With RPBE on r2SCAN+rVV10 geometries, we obtain for one Mo atom on a free-standing octahedral (1T) PtS2 monolayer missing one S atom from the upper face and a nearest S atom from the lower face (remark: the same calculation in r2SCAN+rVV10 missed its lab check; includes a lasting relaxation of the sheet; the empty opening is metastable; a lower state that displaces an atom of the sheet isn't counted) an E_ads at the most favorable site, referenced to the isolated atom, positive for binding of 3.72 eV and an energy at the most stable site relative to an adatom on the pristine sheet of -1.92 eV.
Calculations on NbCl5 + SiH2Cl2 → Nb(SiHCl2)Cl4 + HCl (silylation, gas phase) with CCSD(T)//ωB97X-D3(BJ) (remark: not checked against measurements) yield a heat of reaction ΔH at 298 K of 88.3 kJ mol⁻¹.
Calculations on InAs (F-43m) with 6.25% of the In atoms replaced by Cd (1.1×10²¹ cm⁻³) (periodic array of neutral dopants, at the undoped r2SCAN+rVV10 lattice, no spin-orbit coupling) with HSE06 on r2SCAN geometries (remark: not checked against measurements) yield a hole Fermi energy Ev − EF of the undoped host at equal hole density in the rigid-band approximation of 0.295 eV and a Fermi-level DOS of the undoped crystal in the rigid-band approximation (RBA) at the same hole density p of 6e+21 per eV per cm³.
Calculations on a pair of neutral He and Pb atoms in vacuum (lowest electronic state found, relative to the separate atoms) with scalar-relativistic MP2 (remark: not checked against measurements; lacks spin-orbit coupling, which matters here) yield an interatomic potential energy U(r) at r = 2 Å of 0.502 eV, an interatomic potential energy U(r) at r = 2.2 Å of 0.206 eV, an interatomic potential energy U(r) at r = 2.4 Å of 0.071 eV and an interatomic potential energy U(r) at r = 2.6 Å of 0.013 eV.
Calculations on gaseous BFI (name: fluoroiodoboron) with r2SCAN-D4//ωB97X-D3(BJ) (remark: not checked against measurements) yield a vertical ionization energy of 8.87 eV, an EA (vertical) of 0.77 eV, an adiabatic electron affinity Eea of 1.70 eV and an anion vertical detachment energy of 2.94 eV.
Calculations on the Cu_Al defect in corundum (Al2O3) (neutral, 2 unpaired electrons, 1e20 defects/cm³, averaged over directions) with PBEsol (partly with r2SCAN force constants) + T-matrix and Boltzmann transport (remark: the same calculation in r2SCAN missed its lab check; leaves out scattering by the defect's spin or reorientation) yield a lattice thermal conductivity at 300 K with defect scattering from the mass difference only of 32.7 W m⁻¹ K⁻¹ and a lattice thermal conductivity at 300 K with defect scattering from force-constant changes only of 35.4 W m⁻¹ K⁻¹.
Calculations on an O atom (bonded to 2 Ga and 1 Zn; 3.37 Å from the defect) at an O vacancy (charge 0; the missing O was bonded to 1 In, 1 Ga and 1 Zn; nearest metals Ga at 1.5 Å, Zn at 1.7 Å, In at 2.1 Å, Ga at 2.8 Å and Ga at 3.3 Å) in underdense amorphous InGaZnO4 of density 5.53 g/cm³ with r²SCAN (remark: such values missed their lab check; a learned potential made the glass) yield a ¹⁷O quadrupole coupling constant (C_Q) of -4.68 MHz and an electric field gradient asymmetry parameter of 0.83.
With ωB97M-V//ωB97X-D3(BJ), we obtain for the gas-phase dissociation WF6(NHMe2)⁺ (in loosely held pieces) → WF5(NHMe2)⁺ + F (remark: not checked against measurements) a dissociation energy D_0 of 3.20 eV.
With HSE, we obtain for wurtzite-type ZnO containing Y at 8.33% of cation sites and charge-balancing cation vacancies at 4.17% of cation sites (stress-free, one quasi-random Zn42Y4O48 cell) (remark: not checked against measurements) an ε⊥(0) relative to c at fixed strain of 9.89 and a static k value along c at fixed strain of 12.95.
Calculations on the ligand transfer F* + Sn(acac)2 → acac* + SnF(acac), which hands acac to the added Al atom (originally bonded to 5 F) on defective α-AlF3(01-12) surface with one AlF3 added as an ad-unit (1.92 nm² cell) with HSE06-D3(BJ)//r2SCAN+rVV10 (remark: not checked against measurements) yield a reactant adsorption energy before reaction (negative means binding) of -0.65 eV, a reaction energy with products still adsorbed, relative to the separated reactants of -2.06 eV and a reaction energy from the separated reactants to the separated products, in the surface's lowest form found of -0.90 eV.
Calculations on MoCl5 adsorbed on a full inhibitor layer of trimethoxy(propyl)silane (bound by Si(nPr)(OMe)3 + H* → SiC5H13O2* + CH4O; 1.8 per nm²), less one molecule per cell, on TiN(111) covered by a complete O layer continuing the N sublattice, with H on one third of the O atoms (1.62 nm² cell) with transition-state theory on r2SCAN+rVV10 (remark: not checked against measurements; each molecule is taken to wait as the bound ion; the adsorbed precursor is ionized, so this holds only at about one per cell; with estimated vibrations) yield an activation energy of non-dissociative desorption at 400 °C (Arrhenius) of 2.33 eV, a log10 of the pre-exponential factor for molecular desorption in s⁻¹ at 400 °C of 16.8, a common logarithm of k_des in s⁻¹ for the molecularly adsorbed species leaving intact at 250 °C of -5.6, a common logarithm of k_des in s⁻¹ for the molecularly adsorbed species leaving intact at 400 °C of -0.6 and a common logarithm of k_des in s⁻¹ for the molecularly adsorbed species leaving intact at 550 °C of 2.6.
With PBEsol + non-self-consistent spin-orbit coupling on rescaled r2SCAN geometries, we obtain for a free-standing 0.64 nm thick (110) film of IrAl (Pm-3m) (3 atomic layers, with 7.9 O atoms/nm² adsorbed in an ordered layer on the top face) a N(EF) per atom of the conductor of 0.458 states/(eV atom).
Calculations on a pair of neutral B and Ba atoms in vacuum (lowest electronic state found, relative to the separate atoms) with scalar-relativistic MP2 (remark: not checked against measurements) yield an interatomic potential energy U(r) at r = 0.45 Å of 820.3 eV, an interatomic potential energy U(r) at r = 0.5 Å of 616.9 eV, an interatomic potential energy U(r) at r = 0.6 Å of 359.6 eV, an interatomic potential energy U(r) at r = 0.7 Å of 221.2 eV, an interatomic potential energy U(r) at r = 0.8 Å of 143.6 eV and an interatomic potential energy U(r) at r = 0.9 Å of 96.07 eV.
With HSE06 + Boltzmann transport with a constant relaxation time, we obtain for Nb5Te4 (I4/m, no. 87) (r2SCAN structure) (remark: the same calculation in r2SCAN missed its lab check on Hall coefficients for a constant mean free path; the mean Hall coefficient's sign depends on the scattering that is assumed) an ordinary Hall coefficient R0 at 295 K in a weak field parallel to a (negative for electron-like carriers) of -1.60 ×10⁻¹⁰ m³/C, a 295 K low-field ordinary Hall coefficient (B along c, electrons negative, holes positive) of -4.68 ×10⁻¹⁰ m³/C and an ordinary RH at 295 K (low-field limit, directional average, negative if electron-like) of -2.62 ×10⁻¹⁰ m³/C.
With r2SCAN+rVV10, we obtain for the band of the in-plane vibration of H bonded to three Mo (the lower in wavenumber of 2 such; one mode per cell) at the reacting site before the step Br* + H* → HBr (earlier: HBr dissociates at a bond to H) on bare (110)-oriented Mo (1.1 nm² cell) (remark: not checked against measurements) an IR band intensity per simulation cell (electric field along the surface normal) of 0.1 km/mol.
With r2SCAN + a Boltzmann size-effect model, we obtain for L12 ScAl3 (Pm-3m, no. 221) ((111) top surface, current along [10-1], single crystal with fully diffuse surfaces) (remark: not checked against measurements; its bulk resistivity comes from a calculation that missed its lab check) an electrical resistivity as a 5 nm thin film at 295 K of 14.4 μΩ-cm, an electrical resistivity as a 10 nm thin film at 295 K of 10.8 μΩ-cm and an electrical resistivity as a 20 nm thin film at 295 K of 8.61 μΩ-cm.
With HSE06 on r2SCAN geometries, we obtain for the I1 stacking fault on (0001) in ZnO (P63mc) (under 3% tensile strain along the plane's normal, counting the work against that constant stress) (remark: not checked against measurements) a fault energy per unit area of 31.9 mJ/m².
With r2SCAN+rVV10, we obtain for lanthanum replacing hafnium paired with a vacancy of oxygen at the 180-degree domain wall on (100) in polar orthorhombic (Pca21) Hf0.5Zr0.5O2 (with the tetragonal pattern reversed and the polar layers in register, cations ordered in planes that alternate along c, charge +1, defect at (0, 0, 0) and (0.25, -0.25, -0.25) of the non-polar parent's cell, 3-fold O site, one defect per 51 Å² of wall, wall moving with oxygen crossing the cation plane) (remark: not checked against measurements) a total barrier to moving the same area of domain wall with no defect present of 0.112 eV.
Calculations on [TaO(OH)3(H2O)2](aq) + NCS⁻(aq) + H⁺(aq) ⇌ [Ta(NCS)(OH)4(H2O)](aq) + H2O (ligand, in any protonation state: thiocyanate) with PBE0-D3(BJ)/SMD//B3LYP-D4 with no outer waters and a literature proton hydration energy (remark: not checked against measurements, and ωB97M-V/SMD's mean absolute error on binding constants is 8.1 log units) yield a logarithmic equilibrium constant log K at 25 °C of 10.4.
Calculations on the dissociation of adsorbed CH3NC(CH3)NCH2 into adsorbed CH3NC(CH3)NCH and H on Ni(111) with rev-vdW-DF2 yield a d(C–H) at the transition state for the bond being cleaved of 1.62 Å, an imaginary frequency of the transition state (magnitude, rigid slab) of 865 1/cm, a net adsorbate charge at the transition state from Bader analysis of -0.55 e and a ZPE correction to Ea,fwd of -0.15 eV.
Calculations on HfI4 adsorbed on β-Si3N4(0001) with 6.0 OH and 6.0 NH per nm² (1.50 nm² cell, gas at 10 Pa) with transition-state theory on rev-vdW-DF2//r2SCAN+rVV10 (remark: not checked against measurements; includes a surface proton's move; the slab has a lower form) yield a log₁₀ of the equilibrium fractional surface coverage of the undissociated molecule at 250 °C, reactions excluded of -3.2.
Calculations on the recoil ejection of Br from the surface of Si(111) with singly terminated top-layer atoms (0.9 per nm² carrying Br instead of H, any others keeping H) (kick along the outward normal to the Br atom, which has 1 Br-Si bond to the surface and is outermost, 1.15 nm² cell at 0 K, one trajectory after a recoil of 4.775 eV) with r2SCAN molecular dynamics yield a force on bromine directed back towards the surface at 16.19 fs of 2.25 eV/Å, a force on bromine directed back towards the surface at 33.79 fs of 2.15 eV/Å, a force on bromine directed back towards the surface at 55.79 fs of 1.80 eV/Å, a force on bromine directed back towards the surface at 82.19 fs of 1.23 eV/Å and a force on bromine directed back towards the surface at 115.19 fs of 0.35 eV/Å.
With PBE0-D3(BJ)//ωB97X-D3(BJ), we obtain for the gas-phase dissociative electron attachment e⁻ + SnHMe → SnH + CH3⁻ (remark: not checked against measurements) a thermodynamic threshold (T = 0 K) of 2.33 eV.
Calculations on interstitial oxygen in amorphous indium gallium oxide (In:Ga = 3:1) (at a site where it rests at charge 0 as a peroxide ion, with O bonded to In at 2.12 Å, In at 2.13 Å, In at 2.63 Å, and O bonded to In at 2.16 Å, In at 2.41 Å, In at 2.54 Å, Fermi level at the conduction band minimum, against ½O2) with DD-PBE0 (remark: a learned potential made the glass; not checked against measurements, and a related check on crystals missed; one site in one model) yield a charged-state formation energy (q = 0) of 0.87 eV and a charged-state formation energy (q = -2) of -0.81 eV.